Simulation summary

We ran rev-vdW-DF2 on H2O adsorbed on Cl-precovered Mo(110) with 8.9 Cl atoms per nm² (1.12 nm² cell) and found that its O-H bond length within the adsorbate is 0.97 Å.